DFT results

LDA gives CaN6Sc2Zr3 (space group P-1) a density of electronic states g(E) within roughly 0.4 eV on either side of the Fermi level of 0.203 states/eV per atom.
HSE06 predicts that GaMoNbTi (space group P4mm) has a density of electronic states g(E) within roughly 0.4 eV on either side of the Fermi level of 0.331 states/eV per atom.
r2SCAN gives CuAl6 (space group C2/m) a density of electronic states g(E) within roughly 0.4 eV on either side of the Fermi level of 0.344 states/eV per atom.
r²SCAN-L gives the point defect Bi_Se in ordered GeS0.5Se0.5 (space group P3m1) (1/9 substitution) a density of electronic states g(E) within roughly 0.4 eV on either side of the Fermi level of 0.136 states/eV per atom.
BLYP predicts that Zr6Ru5Pd (space group C2/m) has a density of electronic states g(E) within roughly 0.4 eV on either side of the Fermi level of 0.597 states/eV per atom.
r2SCAN gives the neutral point defect Co_Ti in Co4Ir2TaTi (space group Pmm2) (supercell of 32 atoms) a density of electronic states g(E) within roughly 0.4 eV on either side of the Fermi level of 0.752 states/eV per atom, a degree of spin polarisation around E_F of -52.98 %, a total spin moment per cell of 21.48 μB and a largest on-site spin moment of 2.178 μB.
vdW-DF predicts that CuO (copper(II) oxide) (space group P42/mmc) has a density of electronic states g(E) within roughly 0.4 eV on either side of the Fermi level of 0.566 states/eV per atom.
mTASK predicts that Mg2Sn4Sr (space group P-1) has a density of electronic states g(E) within roughly 0.4 eV on either side of the Fermi level of 0.302 states/eV per atom.